compound & system & functional & remark & result \\
\hline
vacant O site in amorphous InGaZnO$_4$ & 168-atom sample no. 1 & HISS + transition-state theory with r²SCAN prefactors & a learned potential made the glass; not checked against measurements & log₁₀(D₀ / cm² s⁻¹) for charge state +2, 100–400 °C -0.9 \\
alpha-AlF$_3$ (01$\bar{1}$2) slab with one surplus AlF$_3$ formula unit on the surface & ligand transfer F* + Si(CH3)3(NMe2) → NMe2* + SiF(CH3)3, which hands NMe2 to the added Al atom (originally bonded to 5 F), 1.92 nm² cell & rev-vdW-DF2//r²SCAN+rVV10 & not checked against measurements & energy of adsorption before the reaction step (negative if bound) -1.40 eV; E(adsorbed products) − E(separated reactants) -0.69 eV; reaction energy from the separated reactants to the separated products, in the surface's lowest form found -0.70 eV \\
amorphous CaMgSi2O6 & reaction Ca-O + NH3 → Ca-NH2 + H-O of one molecule with one Ca-O bond, at one 2.31 Å bond picked for a low transition state and for a low product, with the attacked Ca bonded to 6 O, and the leaving O to 1 Si and 2 Ca at angles of 108° and 132° to the bond & transition-state theory on r²SCAN+rVV10 & not checked against measurements; a learned potential made the glass; other bonds change too; may be several orders of magnitude too high; the search is unsure in glasses with a metal; includes the molecule's move from another atom, where it may react more easily; the attacked bond doesn't fully break; no tunnelling or back reaction & log10 of the rate constant in s⁻¹ from the pre-reaction complex at 25 °C -3.9 \\
HfO$_2$ film on the GaN(0001) substrate & N atom (bonded to 3 Ga at 1.85 to 1.86 Å; 0.0 Å from the defect's centre; 1.1 Å into the GaN from the interface at the N face (000-1) of GaN) at an N dangling bond (backed by three Ga) (charge -1; 1.1 Å into the GaN from the interface at the N face (000-1) of GaN) in a stack & HSE06 & one small model of the interface & IAO atomic charge of nitrogen in the electronic ground state -0.93 e \\
beta-Ga$_2$O$_3$ (010) (clean surface) & surface Ga atom (bonded to 3 O, and to Cl of the adsorbate; 0.1 Å below the adsorbate-free surface's top heavy atom; Ga-O 1.76 to 1.87 Å, Ga-adsorbate Cl 2.36 Å) beside reacted SiMe3Cl (split into C3H9Si (on O) and Cl (on Ga)), coverage 0.73 per nm² & r²SCAN ΔSCF on r²SCAN+rVV10 geometries & its lab check passed, but had no case like this; the surface is metastable, as it has a lower form; its calibration, in a metal, may not carry over; other products may be lower & binding energy E$_b$ of the gallium 2p3/2 level with respect to the vacuum level of the surface without adsorbates (calibrated to one measured line) 1123.21 eV \\
adsorbate-free Cu (100) facet & Mo atom (bonded to 6 C) of intact adsorbed Mo(CO)6, coverage 0.99 per nm² & RPBE ΔSCF on r²SCAN+rVV10 geometries & its lab check passed, but had no case like this; its calibration, in a metal, may not carry over; at best metastable, as a reacted form is lower; less sure for a transition metal in a compound & Mo 3d5/2 core-level binding energy relative to E$_F$ (calibrated against one experimental peak) 228.45 eV \\
O_i near the a-HfO$_2$/a-Al$_2$O$_3$ interface & 5.5 Å into the amorphous Al2O3 from interface 1, bonded to 1 Al + 1 O at charge +1, bonded to 3 Al at charge -2 & HSE06 & one site in one model & integrated spin density in charge state 0 0.00 μB; closest-neighbor bond length of the O atom, to another O, charge state 0 1.488 Å; intrinsic atomic orbital (IAO) partial charge of O in charge state 0 -0.47 e \\
Si(111) slab with I surface coverage of 11.7 atoms per square nanometre, built from the bare (2×2) surface with adatoms and rest atoms & reaction HI(g) → I(surface) + 1/2 H2(g), 1.53 nm² cell & rev-vdW-DF2//r²SCAN+rVV10 & r2SCAN+rVV10 missed its lab check on metals; a rebuilt layer, which a real surface needn't reach & ΔE$_r$ averaged over coverage from 0 to this value -1.07 eV \\